At the PBEsol level, the (100) surface plane of GeO$_2$ (#62) (t$_{film}$ = 9.7 Å) shows a conduction band minimum below the vacuum level of 4.6 eV.
According to HSE06, the (110) surface plane of SnPo (#216) (t$_{film}$ = 10.2 Å) has a conduction band minimum below the vacuum level of 4.1 eV.
At the HISS level, the (100) surface plane of PbKF$_2$Br (#63) (t$_{film}$ = 8.9 Å) shows a conduction band minimum below the vacuum level of 1.9 eV.
According to r2SCAN, the (110) surface of Tl2ReCl2Br4 (C2/m) (17.2 Å film) (remark: not the ground state) has a conduction band minimum below the vacuum level of 4.7 eV.
At the HSE06 level, the (010) surface plane of TiSi$_2$C$_3$ (#44) (t$_{film}$ = 9.6 Å) shows a conduction band minimum below the vacuum level of 5.1 eV.
According to r²SCAN+rVV10, the (11-20) surface of MgLa2MnO6 (R-3) (11.0 Å film) has a conduction band minimum below the vacuum level of 4.1 eV.
According to HISS, the (010) surface plane of Au$_2$RbPSe$_4$ (#23) (t$_{film}$ = 16.0 Å) has a conduction band minimum below the vacuum level of 3.3 eV.
According to PBEsol, the (001) surface plane of AlAuS$_2$ (#15) (t$_{film}$ = 8.8 Å) has a conduction band minimum below the vacuum level of 3.9 eV.